First-principles data

## pristine Cu(111) compared to a-SiO₂ with a surface OH density of 4.1 per nm², initial uptake of tetrakis(ethylmethylamido)hafnium after the inhibitor butylphosphonic acid (100 Pa; a full layer wherever it stays), precursor supplied at 10 Pa
transition-state theory on r2SCAN+rVV10 (no better than guessing on published processes) results
remark: this method missed its lab check on sticking probabilities; first steps on ideal surfaces, not a film's selectivity; one patch of a glass that a learned potential made; the slab has a lower form; this approach missed its lab check on selectivity; uptake on Cu(111) is rough; uptake on SiO2 is rough
log10 of the uptake selectivity for Cu(111) over SiO₂ (ratio of rates) at 150 °C: -41.6
log10 of the uptake selectivity for Cu(111) over SiO₂ (ratio of rates) at 250 °C: -33.0
log10 of the uptake selectivity for Cu(111) over SiO₂ (ratio of rates) at 350 °C: -27.1